{"compound": "PtGe2", "space_group": "Pnnm", "system": "isolated Cd impurity", "method": "DFT-r2SCAN", "E_sol(Cd_Ge) [eV]": 0.75, "enthalpy of solution of Cd substituting for Ge at the solubility limit [eV]": 0.83, "ΔV per Cd-for-Ge substitution [Å³]": 7.5, "E_b(Cd_Ge–vacancy) [eV]": 0.85}